crystal; symmetry; method; absorption of a small sphere in water (400 to 700 nm) [μm²/μm³]; absorption of a small sphere in water (700 to 1350 nm) [μm²/μm³]
tetragonal MnRh3Ga4; P4/mmm; DFT-r2SCAN; 16; 5.5
rhombohedral Ca3Au8In; R3m; DFT-r2SCAN; 25; 3.9
orthorhombic Mg8GaAl2; Immm; DFT-r2SCAN; 5.8; 2.5
tetragonal Y2PdAg; P4/mmm; DFT-r2SCAN; 34; 8.5